{"formula": "a-SiO₂ with an OH site density of 4.1 sites/nm²", "case": "MoOCl4 adsorbed on a full inhibitor layer of bis(dimethylamino)dimethylsilane (bound by SiMe2(NMe2)2 + H* → SiC4H12N* + C2H7N; 2.1 per nm²), less one molecule per cell,, 1.45 nm² supercell, gas pressure 10 Pa", "xc": "transition-state theory on HSE06-D3(BJ)//r2SCAN+rVV10", "remark": "not checked against measurements; its electronic state is in doubt; one patch of a glass that a learned potential made; the adsorbed precursor is ionized, so this holds only at about one per cell; the reference layer relaxed to a lower form; the slab has a lower form; with estimated vibrations", "log10 of the equilibrium fractional coverage by the intact molecule, ignoring reactions (400 °C)": -7.2}
{"formula": "amorphous Si₃N₄ with surface densities of 4.3 NH₂ and 4.3 NH per nm²", "case": "methoxo(methyl)bis(methylcyclopentadienyl)hafnium adsorbed on a full inhibitor layer of butanal (bound by butanal → C4H8O*; 0.9 per nm²), 1.16 nm² supercell, gas pressure 10 Pa", "xc": "transition-state theory on rev-vdW-DF2//r2SCAN+rVV10", "remark": "not checked against measurements; one patch of a glass that a learned potential made; the slab has a lower form; with estimated vibrations", "log10 of the equilibrium fractional coverage by the intact molecule, ignoring reactions (250 °C)": -6.3}
{"formula": "clean Ru(0001)", "case": "HfI4 adsorbed on a full inhibitor layer of aniline (bound by aniline → C6H6N* + ½ H2; 1.9 per nm²), 1.57 nm² supercell, gas pressure 10 Pa", "xc": "transition-state theory on r2SCAN+rVV10", "remark": "not checked against measurements; with estimated vibrations", "log10 of the equilibrium fractional coverage by the intact molecule, ignoring reactions (250 °C)": 0.0}